Simulation summary

bare Cu(111) vs. hydroxylated monoclinic ZrO2(-111) (4.5 bridging OH nm⁻²), initial uptake of (cyclopentadienyl)trimethoxohafnium with no inhibitor, P_prec = 10 Pa
functional: transition-state theory on rev-vdW-DF2//r2SCAN+rVV10 (no better than guessing on published processes)
remark: this method missed its lab check on sticking probabilities; first steps on ideal surfaces, not a film's selectivity; the limits are for a further step that takes 1 s or no time; this approach missed its lab check on selectivity; uptake on ZrO2 may be too high
lower bound on log10 of the ratio of uptake rates, Cu(111) to ZrO2, at 350 °C: -8.5